## SiO₂(101) (α-cristobalite, 4.9 single silanols/nm²), band of the bend of OH bonded to Si (mixed with the Si-O stretch of OH bonded to Si; motion of the slab's own bonds; 2 modes per cell) at the reacting site before the step O-H* + HfCp2Me2 → O-Hf(C5H5)2Me* + CH4, computational cell 1.6 nm² in area
r2SCAN+rVV10 results
share of the named motion in the band: 62 %